Crystal & Symmetry & Case & Method & Result \\
\hline
CSi9 & R3m & - & r2SCAN+rVV10 & theoretical VBM–CBM gap 0.00 eV \\
tetragonal yttrium dicarbide & - & - & PBEsol & lowest optical phonon frequency at Γ (imaginary shown as negative) 339.7 1/cm \\
Fe$_3$V$_4$Hf$_3$Si$_6$ & P-62m, No. 189 & - & PBE & heat of formation -0.46 eV/atom \\
NiCoLa$_2$ & R3m, No. 160 & - & rev-vdW-DF2 & N(E) within ~0.2 eV of E$_F$ 1.102 states/eV per atom \\
Zn$_6$VTi & P4/mmm, No. 123 & - & PBE & C$_{33}$ 146.8 GPa; C$_{44}$ 79.92 GPa \\
TaHfRu$_4$Si$_4$ & P4/mmm, No. 123 & - & PET-OMat-S (machine-learned potential) & bulk modulus K 206 GPa \\
AgCo & P-6m2, No. 187 & -2% uniaxial strain parallel to [11-20] & PW91 & magnetic moment per atom 0.87 μ_B/atom \\
ordered KCl$_{0.5}$Br$_{0.5}$ & R-3m, No. 166 & biaxial ε$_∥$ = +2.25%, (0001) plane & LDA & strain energy E$_s$ 2.189 meV atom⁻¹; mean in-plane stress (negative in compression) 0.537 GPa \\